First-principles data

## K2Tl2Al3F13 [P21/m]
r2SCAN+rVV10 results
crystal density: 4.65 g/cc
decomposition energy ΔEd (compound minus competing phases): 23 meV/atom

## Cs2GeI6 [Fm-3m]
HSE results
computed energy gap: 0.33 eV

## K2S2 [P63/mmc]
HSEsol results
computed direct band gap: 2.64 eV
crystal density: 2.02 g/cc
decomposition energy ΔEd (compound minus competing phases): 11 meV/atom
experiment: K2S2 (P-62m): density 1.973 g/cm³

## Fe2H4O9Si2 [#1]
r2SCAN+U+rVV10 results
largest site-resolved magnetic moment: 4.03 μB
saturation magnetisation μ_0M_s: 0.00 T
energy gain of the FM state over the most stable alternative spin configuration: -5 meV per magnetic atom